DFT results

clean GaAs(110), reaction AsH3(g) → AsH2* + H* (dissociative adsorption; AsH2 goes to the Ga atom and H to the As atom) at two top atoms that face each other across a trough (bare Ga and bare As), 1.35 nm² cell; HSE06-D3(BJ)//r²SCAN+rVV10 (remark: not checked against measurements); adsorption energy of the reactant before it reacts (negative values mean binding): -0.84 eV; energy of the product relative to the separated reactants: -0.61 eV